Computed values

[HSE] Si vacancy with added 4 H near the interface of SiO2 on 4H-SiC(11-20), 2.3 Å into the 4H-SiC from interface 1 (remark: one site in one model; shallow levels aren't counted): equilibrium defect charge for any Fermi-level position in the band gap of 4H-SiC = 0.00 e